Compound, Symmetry, System, Method, Remark, Result
Ga2AgAsSe2, I-4m2, Se_As center, HSE06, -, trap level E_t − E_v (0/+) 0.90 eV; trap depth E_c − E_t (0/+) 0.01 eV
TbTe3, Cmcm, "(010) surface, 2 Te termination above Tb", r2SCAN+rVV10, -, change in distance of the outermost Te atoms from the slab midplane on relaxation 0.02 Å
La3YO6, R-3, Mg on La's site, r2SCAN with HSE06 band edges, -, trap level E_t − E_v (+/2+) 0.87 eV; trap depth E_c − E_t (+/2+) 4.51 eV; trap level E_t − E_v (0/+) 1.00 eV; trap depth E_c − E_t (0/+) 4.38 eV; trap level E_t − E_v (−/0) 1.15 eV; trap depth E_c − E_t (−/0) 4.24 eV
RbPSe6, Pca21, "(010) surface, ending in Se over Se and 2 Se, from the bulk band edges", HSE06, -, valence band maximum below the vacuum level 6.09 eV
Al2PbO4, Ama2, "(100) surface, half a layer of PbO termination above AlO, from the bulk band edges", HSE06, -, electron affinity 2.34 eV
Ga10PdSr3O20, C2/m, "Ga_Pd + Pd_Ga antisite pair, charge: 0", r2SCAN, -, defect formation energy E_form of a closely spaced antisite pair 0.46 eV
YLaBr6, C2/m, -, r2SCAN+rVV10, -, energy per unit area required to peel a layer from the bulk 11.6 meV/Å^2; exfoliation energy 70 meV per atom; single-layer ionisation potential 7.57 eV; electron affinity (EA) of a single layer 3.55 eV
Hf5NiSn3, P63/mcm, "(0001) surface, ending in half a plane of Hf2Ni over Hf3Sn3", r2SCAN, -, half the trace of the surface stress tensor (tensile positive) 1.6 N/m
cubic In2ZnS4, -, V_In center, HSE06, further charges may be stable, trap level E_t − E_v (+/3+) 0.61 eV; trap depth E_c − E_t (+/3+) 1.75 eV; trap level E_t − E_v (−/+) 1.36 eV; trap depth E_c − E_t (−/+) 1.00 eV; trap level E_t − E_v (3−/−) 1.66 eV; trap depth E_c − E_t (3−/−) 0.70 eV
Si, -, "Ni migration by the interstitial mechanism, diamond-cubic, charge 0", CCSD(T) embedded in RPA+, "In this method r2SCAN's two structures are level within 0.03 eV, so they probably aren't its own minimum and saddle, and its own barrier may be higher", E_m (3D) 0.00 eV
SnZnCuAgSe4, I-4, "V_Ag center, in the growth that favours it most", r2SCAN+rVV10 with HSE06 band edges, -, formation energy with the Fermi level at midgap 0.37 eV
NbAl2Sr3O9, P-3m1, "(10-10) surface, half a layer of O termination above SrAlO, 2 O and SrNbO", r2SCAN, -, vacuum work function 5.81 eV